Simulation summary

GdLiMg2 [I4/mmm], at the lattice parameters of Mg2GdAg by PBEsol+SOC -> magnetization M 0.00 μB/atom
Cl6MnSn [P312], at the lattice parameters of MgSnCl6 by WC -> magnetization M 0.62 μB/atom
Fe7Ni2 [P-3m1], (0001) plane strained biaxially by +3.6%, remaining dimensions unchanged by rVV10 -> magnetization M 2.21 μB/atom
Fe6GaGe [P-6m2] by N12 -> magnetization M 1.53 μB/atom